Computed values

Q: What does PET-OMAD-S+D3(BJ) (machine-learned potential) give for tetragonal Al₂PAs [P4̄m2, tetragonal]?
A: The shear modulus (Hill average) is 38.18 GPa, the Young's modulus (Hill average) is 98.75 GPa, the elastic constant C11 is 140.1 GPa, the elastic constant C12 is 36.70 GPa, the elastic constant C13 is 62.88 GPa and the elastic constant C33 is 111.5 GPa.

Q: What does MACE-MPA-0 (machine-learned potential) give for TaAs [I41md]?
A: The shear modulus (Hill average) is 130.3 GPa, the Young's modulus (Hill average) is 321.1 GPa, the elastic constant C11 is 377.7 GPa, the elastic constant C12 is 153.8 GPa, the elastic constant C13 is 121.7 GPa and the elastic constant C33 is 276.5 GPa.

Q: What does PBE+D3 give for rhombohedral BaCaF₂Cl₂ [R3m, rhombohedral]?
A: The shear modulus (Hill average) is 7.72 GPa, the Young's modulus (Hill average) is 21.93 GPa, the elastic constant C11 is 63.48 GPa, the elastic constant C12 is 44.49 GPa and the elastic constant C13 is 29.34 GPa.

Q: What does Stillinger-Weber (force field) give for Zn5S4Se [R3m]?
A: The shear modulus (Hill average) is 27.10 GPa, the Young's modulus (Hill average) is 73.30 GPa, the elastic constant C11 is 117.8 GPa, the elastic constant C12 is 63.85 GPa, the elastic constant C13 is 63.39 GPa and the elastic constant C33 is 130.0 GPa.

Task: estimate the PBEsol result for cubic Ba₂BiTaS₆ [Fm3̄m, cubic] (pressure: 4 GPa).
Answer: shear modulus (Hill average) 25.10 GPa, Young's modulus (Hill average) 68.64 GPa, elastic constant C11 177.5 GPa, elastic constant C12 40.41 GPa and elastic constant C44 10.81 GPa

Q: What does PBEsol give for hexagonal LiNa₂CuS₂ [P6̄m2, hexagonal]?
A: The shear modulus (Hill average) is 26.08 GPa, the Young's modulus (Hill average) is 65.02 GPa, the elastic constant C11 is 117.0 GPa, the elastic constant C12 is 46.46 GPa and the elastic constant C13 is 19.29 GPa.

Task: estimate the PET-OMat-S+D3(BJ) (machine-learned potential) result for hexagonal Al₃PAs₂ [P6₃mc, hexagonal].
Answer: shear modulus (Hill average) 41.44 GPa, Young's modulus (Hill average) 105.6 GPa, elastic constant C11 138.3 GPa, elastic constant C12 55.65 GPa, elastic constant C13 38.03 GPa and elastic constant C33 158.9 GPa

Task: estimate the PET-OMat-S (machine-learned potential) result for trigonal Ga₂Al₂N₃P [P3m1, trigonal].
Answer: shear modulus (Hill average) 76.82 GPa, Young's modulus (Hill average) 194.2 GPa, elastic constant C11 233.8 GPa, elastic constant C12 85.62 GPa, elastic constant C13 78.65 GPa and elastic constant C33 282.6 GPa

Task: estimate the PET-MAD-S 1.6 (machine-learned potential) result for rhombohedral Ti₃HfCAs₃ [R3m, rhombohedral].
Answer: shear modulus (Hill average) 77.82 GPa, Young's modulus (Hill average) 198.1 GPa, elastic constant C11 243.0 GPa, elastic constant C12 84.00 GPa, elastic constant C13 112.3 GPa and elastic constant C33 203.5 GPa

Q: What does PET-OMAD-S (machine-learned potential) give for cubic Ta₃Mg [Pm3̄n, cubic] (remark: doubtful: the cell is unstable against strain in DFT)?
A: The shear modulus (Hill average) is 38.88 GPa, the Young's modulus (Hill average) is 107.4 GPa, the elastic constant C11 is 274.9 GPa, the elastic constant C12 is 88.11 GPa and the elastic constant C44 is 19.60 GPa.

Q: What does PET-OMAD-S+D3(BJ) (machine-learned potential) give for tetragonal Ga₂AlSb₃ [I4̄m2, tetragonal]?
A: The shear modulus (Hill average) is 27.25 GPa, the Young's modulus (Hill average) is 69.99 GPa, the elastic constant C11 is 96.33 GPa, the elastic constant C12 is 23.56 GPa, the elastic constant C13 is 42.38 GPa and the elastic constant C33 is 77.85 GPa.

Q: What does SevenNet-l3i5 (machine-learned potential) give for rhombohedral SnIn₂GeO₆ [R3, rhombohedral]?
A: The shear modulus (Hill average) is 43.50 GPa, the Young's modulus (Hill average) is 116.9 GPa, the elastic constant C11 is 213.6 GPa, the elastic constant C12 is 113.0 GPa, the elastic constant C13 is 88.80 GPa and the elastic constant C33 is 145.7 GPa.

Task: estimate the MACE-MPA-0+D3(BJ) (machine-learned potential) result for hexagonal In₂GaAlSe₆ [P6̄m2, hexagonal].
Answer: shear modulus (Hill average) 15.37 GPa, Young's modulus (Hill average) 42.88 GPa, elastic constant C11 89.19 GPa, elastic constant C12 78.63 GPa, elastic constant C13 40.19 GPa and elastic constant C33 116.5 GPa

Q: What does PET-OMAD-S+D3(BJ) (machine-learned potential) give for trigonal TiSn₃S₅Se₃ [P3m1, trigonal]?
A: The shear modulus (Hill average) is 26.65 GPa, the Young's modulus (Hill average) is 67.05 GPa, the elastic constant C11 is 123.3 GPa, the elastic constant C12 is 35.91 GPa, the elastic constant C13 is 19.93 GPa and the elastic constant C33 is 54.88 GPa.

Task: estimate the PET-OMAD-S (machine-learned potential) result for hexagonal SrHCl (strontium hydride chloride) [P6₃/mmc, hexagonal].
Answer: shear modulus (Hill average) 32.28 GPa, Young's modulus (Hill average) 76.79 GPa, elastic constant C11 98.36 GPa, elastic constant C12 41.35 GPa, elastic constant C13 3.16 GPa and elastic constant C33 87.00 GPa

Q: What does PET-OMAD-S (machine-learned potential) give for cubic BaBrI [F4̄3m, cubic] (pressure: 4 GPa)?
A: The shear modulus (Hill average) is 3.17 GPa, the Young's modulus (Hill average) is 9.28 GPa, the elastic constant C11 is 59.05 GPa, the elastic constant C12 is 30.80 GPa and the elastic constant C44 is 0.31 GPa.